DFT results

When a (11-20) slab of Zn2Au4YMg (approximately 9 Å thick, with Cd on the outermost Au sites) is calculated with HSE06, the work function is 4.02 eV.
We ran r2SCAN on a germanium atom occupying a gallium lattice site (GeGa) (site 3 of 3) in AlGa3As4 (P2_1, monoclinic) (substitution level 1/12) and found that its substitution energy E_sub is 1.21 eV.
When La2Cu9Mn3P7 (P-6) is calculated with HSE06 (remark: not the ground state), the max. atomic spin moment ms is 4.350 μ_B.
We ran PBEsol on RuPtNi2Al2 (P4mm) and found that its N(E) within ~0.4 eV of EF is 0.848 states/eV per atom.